Computed values

Crystal & System & Theory & Remark & Result \\
\hline
Mg_Ru in a-Ru$_{70}$Ta$_{30}$ & sample mean, one value per site & PBEsol on r2SCAN geometries & not checked against measurements; a learned potential made the glass; only 1 site gave a value; sites were chosen for an easy hop of the host's atom & energy gained on bringing a Ru vacancy from far away to a neighbouring site 0.32 eV; E$_m$ (hop into adjacent Ru vacancy) 0.07 eV \\
Ti_Ru in a-Ru$_{72}$B$_{28}$ & sample mean, one value per site & RPBE on r2SCAN geometries & not checked against measurements; a learned potential made the glass; some hops differ from the host atom's; only 1 site gave a value; sites were chosen for an easy hop of the host's atom & energy gained on bringing a Ru vacancy from far away to a neighbouring site 0.03 eV \\
Y_Ru in a-Ru$_{50}$Zr$_{50}$ & sample mean, one value per site & RPBE on r2SCAN geometries & not checked against measurements; a learned potential made the glass; some hops differ from the host atom's; only 2 sites gave a value; sites were chosen for an easy hop of the host's atom & energy gained on bringing a Ru vacancy from far away to a neighbouring site -0.01 eV \\